{"compound": "tetragonal Pd₉TaMg₂", "space_group": "P4/mmm", "system": "Zn incorporated on the Mg sublattice, 1 of 8 replaced", "method": "HSE06", "substitution energy [eV]": 0.63}
{"compound": "trigonal NbS (niobium monosulfide)", "space_group": "P3m1", "system": "Sc incorporated on the Nb sublattice, 1 of 18 replaced", "method": "r2SCAN", "substitution energy [eV]": -2.10}
{"compound": "trigonal AlMnTlF₆", "space_group": "P312", "system": "S incorporated on the F sublattice, 1 of 18 replaced", "method": "PBEsol", "substitution energy [eV]": 3.82}
{"compound": "orthorhombic CuLa₃", "space_group": "Pnma", "system": "K incorporated on the La sublattice (15-fold site), 1 of 24 replaced", "method": "PBEsol", "substitution energy [eV]": 1.48}